Simulation summary

When 4-atom Cu cluster on H-covered Si(100)-(2×1), each dimer atom bearing one H (energetically preferred 3D or upright adsorption geometry) is calculated with r²SCAN+rVV10 (remark: an atom lies within the surface), the net Bader charge on the cluster is -0.31 e.